Co2IrSi3 [P4/mmm], on the lattice of Ru2IrSi3 / BLYP / net magnetic moment 0.2 μB/atom
F₃V [Pm-3m] / r²SCAN+SOC / net magnetic moment 0.5 μB/atom
O₆RuSr₂Ti [Fm-3m] / r²SCAN / net magnetic moment 0.2 μB/atom
NiCN2 [P-6m2], at 8 GPa / PBEsol / net magnetic moment 0.0 μB/atom
B₂FeV [Amm2], external pressure of 10 GPa / PBEsol+SOC / net magnetic moment 0.4 μB/atom
CrGaMn₂ [Fm-3m], (001) plane strained biaxially by +2.4% / r²SCAN (remark: doubtful: the run may have ended in a false, metastable or unconverged electronic or spin state) / net magnetic moment 2.9 μB/atom
BaCrO₆SrTa [F-43m], external pressure of 6 GPa / PBEsol (remark: not the ground state) / net magnetic moment 0.3 μB/atom
Fe₂NiV [P4/mmm], external pressure of 2.5 GPa / PBEsol (remark: doubtful) / net magnetic moment 0.6 μB/atom
H4CuO2Br2 [C2/m] / AM05+U+SOC (remark: not the ground state) / net magnetic moment 0.1 μB/atom
LaPdMnGe2 [I-4m2], -1% biaxial strain in the (110) plane / AM05+SOC / net magnetic moment 0.8 μB/atom
GaMnPtRh [F-43m], keeping the MnRhPtAl lattice / HSE06 / net magnetic moment 1.3 μB/atom
L12 CoNi₃, (001) plane strained biaxially by +1.6% / r²SCAN+SOC (remark: doubtful: the cells may be in different spin or electronic states, so their differences needn't come from the stated change) / net magnetic moment 1.0 μB/atom; vs experiment: unstrained CoNi3 (Fm-3m): saturation moment per atom 0.9 μB (extrapolated to 0 K and infinite field, magnetic induction)
AuNi₃Sn₂ [P6/mmm], keeping the Ni₃InSn₂ lattice / PBEsol / net magnetic moment 0.0 μB/atom
KGdTe2 [R-3m], +1.6% uniaxial strain along [0001], other dimensions held / r²SCAN+SOC / net magnetic moment 1.7 μB/atom
tetragonal O₃RuSr [I4/mcm], uniaxially strained by +2% along [001], zero transverse strain / AM05 / net magnetic moment 0.3 μB/atom; vs experiment: unstrained O3RuSr (orthorhombic): saturation moment per atom 0.28 μB (low temperature)
GaOSc₂Ti [P4/mmm] / r²SCAN / net magnetic moment 0.2 μB/atom
Al₂Co₃V [P4/mmm] / LDA / net magnetic moment 0.3 μB/atom
CoSiY [P4/nmm] / PBEsol / net magnetic moment 0.0 μB/atom
Au2NiIn [I4/mmm], on the lattice of Au2AgIn / AM05 / net magnetic moment 0.0 μB/atom
GaMn [P2₁3] / SCAN / net magnetic moment 1.6 μB/atom
BiFe₂O₈Sb [Immm], +2.4% axial strain in the [100] direction / r²SCAN / net magnetic moment 0.0 μB/atom
Ga₂NiRh₃ [P-3m1] / PBEsol (remark: doubtful: two programs disagree under PBEsol) / net magnetic moment 0.1 μB/atom
NbRhBi [F-43m] / r²SCAN (remark: doubtful) / net magnetic moment 0.3 μB/atom
wolframite-type MoNiO₄ / PBEsol (remark: not the ground state) / net magnetic moment 0.3 μB/atom
FeGe₃Rh₄ [P4/mmm] / PBEsol+SOC / net magnetic moment 0.5 μB/atom
Fe₃Ni₂Ta [Fmm2] / PBEsol+SOC / net magnetic moment 1.2 μB/atom
HgMn₃S₂Te₂ [R3m], keeping the HgZn₃S₂Te₂ lattice / r²SCAN+rVV10 / net magnetic moment 1.9 μB/atom
AgFeSe₂ [I-42d], keeping the AgFeS₂ lattice / HSE06 / net magnetic moment 0.0 μB/atom
Ti3Ru [Fm-3m] / rVV10 / net magnetic moment 0.5 μB/atom
CoMnSe₄Zn₂ [P-42m] / SCAN / net magnetic moment 1.0 μB/atom
AlMnPdRu [F-43m] / HSE06 (remark: not the ground state) / net magnetic moment 1.2 μB/atom
FeMgPt₂ [P4/mmm], (001) plane strained biaxially by +1% / revTPSS / net magnetic moment 0.9 μB/atom